First-principles data

- reaction Ni(iPr-dad)2* → Ni(iPr-dad)* + iPr-dad* on Ni/Si-terminated NiSi(111) precovered with 3.9 I per nm², 1.54 nm² cell, iPr-dad: 1,4-diisopropyl-1,4-diazabutadiene: harmonic transition-state theory on RPBE//rev-vdW-DF2 (remark: a lower path may have been missed; may be too fast, as any rise to the separated fragments isn't counted; the reactant is unbound in this method, so this means little) log10(k1/s⁻¹), forward step, T = 200 °C 0.3, log10(k1/s⁻¹), forward step, T = 300 °C 2.4, log10(k1/s⁻¹), forward step, T = 400 °C 3.9
- IrO(acac)* dissociation to Ir(acac)* + O* on the (100) surface of iridium, acac: acetylacetonate: harmonic transition-state theory on RPBE//rev-vdW-DF2 log10(k1/s⁻¹), forward step, T = 200 °C 5.5, log10(k1/s⁻¹), forward step, T = 300 °C 6.9, log10(k1/s⁻¹), forward step, T = 400 °C 7.9, log10 of the backward rate constant in site⁻¹ s⁻¹ at 300 °C and unit coverages 4.3
- reaction Al(iPr-amd)I2* → AlI2* + iPr-amd* on Al/Cu-terminated η2-CuAl(001) (axes b < c < a), iPr-amd: N,N'-diisopropylacetamidinate: harmonic transition-state theory on r²SCAN+rVV10//rev-vdW-DF2 (remark: the same calculation in rev-vdW-DF2 missed its lab check on barriers) log10(k1/s⁻¹), forward step, T = 200 °C 7.8, log10(k1/s⁻¹), forward step, T = 300 °C 8.6, log10(k1/s⁻¹), forward step, T = 400 °C 9.2, log10 of the backward rate constant in site⁻¹ s⁻¹ at 300 °C and unit coverages 6.9, log10 of the reactive uptake coefficient per gas-surface collision at T = 300 °C 0.0
- reaction Al(C2H5)(EtCp)* → Al(C2H5)* + (EtCp)* on Al-terminated NiAl(100): harmonic transition-state theory on optB88-vdW//rev-vdW-DF2 (remark: the same calculation in rev-vdW-DF2 missed its lab check on barriers; an adsorbate's ring lies on the surface, and has nearly left its metal; no saddle, as the path falls straight to the products) log10(k1/s⁻¹), forward step, T = 200 °C 10.9, log10(k1/s⁻¹), forward step, T = 300 °C 11.3, log10(k1/s⁻¹), forward step, T = 400 °C 11.6